Calculated properties

crystal	space group	functional	result
AsSb3Y4	Pm-3m	r2SCAN+rVV10	shear modulus 45 GPa; Young's modulus 110 GPa
Ba3MgO4	P4/nmm	r²SCAN	volume 18 Å³/atom
B6Mn21W2	I4mm	r²SCAN	largest atomic moment 3.57 μB; magnetisation 0.00 T; size of the spin polarisation at Fermi level 0.00 %; lead of parallel spins over the best other order -157 meV per magnetic atom
CoO7Ta2	P-1	r2SCAN+U+rVV10	volume 11 Å³/atom